Computed values

| formula | symmetry | case | theory | remark | result |
|---|---|---|---|---|---|
| Sn4CdSe2Te3 | R3m, no. 160 | - | WC | doubtful: the gap is so narrow that the bands may be inverted | electron effective mass 0.17 m_e |
| Mg2RhAl3 | R-3m, no. 166 | pressure: 10 GPa | PBEsol+DMFT | - | highest long-lived on-site d-electron moment in the paramagnetic (PM) phase 0.000 Bohr magnetons; maximum equal-time d-shell moment 1.026 Bohr magnetons; quasi-particle mass in units of the bare band mass 1.017 |
| C4H12CuN2O4 | P21/c | - | r²SCAN+D3(BJ) | doubtful | hole conductivity effective mass (directional harmonic mean) 5.021 m_e |
| C9Fe3O9Te2 | P-1, no. 2 | pressure: 1.5 GPa | r²SCAN+rVV10+SOC | doubtful | electron effective mass 3.91 m_e |